Formula & Symmetry & System & Method & Result \\
\hline
SrOBr & #12 & pressure: 3 GPa & MS2 & theoretical E_g 3.19 eV \\
GaRuGe & #216 & - & DFT (r2SCAN) & wavenumber of the lowest-lying optical phonon at the Brillouin zone centre (negative if imaginary) 175.1 cm^-1 \\